Calculated properties

| Compound | Symmetry | System | Functional | Remark | Result |
|---|---|---|---|---|---|
| OsAl | Pm-3m | free-standing 0.83 nm diameter [100] nanowire, 12 atoms per repeat, as Al6Os6, 300 K, current along the wire | PBEsol on rescaled r²SCAN geometries | not checked against measurements; functionals differ widely on its moments; its moments gain little, and may vanish with more k-points | ballistic conductance 8.73 G₀; conductance per unit cross-section in the ballistic limit 1.26 ×10¹⁵ S/m²; specific ballistic conductance (G/A) divided by its bulk value 0.993; electrical conductivity normalized to the bulk value for the same constant relaxation time 0.580 |
| Ni | Fm-3m | suspended 1 nm diameter [100]-oriented nanowire, 26 atoms per unit cell, T = 300 K, transport along the wire axis | RPBE on rescaled PBEsol geometries | not checked against measurements; a lower magnetic state may have been missed | G_ball (ΔEF = -0.2 eV) 12.2 G₀; G_ball (ΔEF = -0.1 eV) 12.1 G₀; G_ball (ΔEF = +0.1 eV) 12.2 G₀; G_ball (ΔEF = +0.2 eV) 11.9 G₀ |